Simulation summary

Within optB86b-vdW, CuTe2Cl (Pcca, #54) is found to have a net magnetization of 0.0 μB/atom. Within r2SCAN+U, MnAlO3 (P-1, #2) is found to have a net magnetization of 0.0 μB/atom. Y2Cr2S5 (P21/c) was studied in r2SCAN+rVV10, where its net magnetization equals 0.0 μB/atom. Within r2SCAN+rVV10, FeCoRhSbAs4 (P63mc, #186) is found to have a V/N of 18 A^3/atom. NbAsS5 (P-1, #2) was studied in r2SCAN+rVV10, where its mass per unit volume equals 3.44 g/cm³, its E_hull (compound itself excluded from the hull) equals 36 meV per atom and its E_coh equals 4.18 eV per atom. Y2Zr2O7 (Cm, #8) was studied in DFT-r2SCAN, where its mass per unit volume equals 5.47 g/cm³ and its E_coh equals 7.39 eV per atom. L21 Fe2VSi was studied in DFT-r2SCAN, where its modulus of rigidity equals 132 GPa and its Young's modulus equals 326 GPa. Within PBEsol+DMFT at 600 K with a fixed double counting, paramagnetic, FeN (F-43m) (double counting: fixed, bands: pbesol, kelvin: 600) is found to have an Eg (DMFT, paramagnetic) of 0.0 eV, a maximum persistent local magnetic moment along one axis in the paramagnetic state (DMFT) of 0.89 μ_B and a largest instantaneous local magnetic moment along one axis from DMFT of 2.13 μ_B. Within DFT-r2SCAN, Cr6TcOs (Pm-3, #200) is found to have a net magnetization of 0.0 μB/atom. CoCrZrO5 (P-1, #2) was studied in r2SCAN+U, where its maximum magnetic moment on an individual atom equals 2.49 μ_B, its saturation magnetisation μ_0M_s equals 0.14 T and its ferromagnetic stabilization energy relative to the lowest competing magnetic order equals -12 meV per magnetic atom. Within rev-vdW-DF2, FeTe2 (P-3m1) is found to have a net magnetization of 0.0 μB/atom. the Mn2PdSi(311) surface (Fm-3m, #225) was studied in DFT-r2SCAN (remark: perhaps lowered by a distortion), where its specific surface energy equals 1.6 J/m2. Within r2SCAN+rVV10, LaAlGeS5 (P21/c, #14) is found to have a V/N of 24 A^3/atom. Within r2SCAN+U, HfTi3O5 (P21, #4) is found to have a maximum magnetic moment on an individual atom of 0.62 μ_B, a saturation magnetisation μ_0M_s of 0.00 T and an absolute DOS spin polarization at EF of 0.00 %. B2CO (Amm2) was studied in DFT-HSE06, where its calculated band gap Eg equals 2.2 eV. Ca2Ga(CN2)2N (P21/m) was studied in DFT-r2SCAN, where its E_form equals -0.9 eV per atom.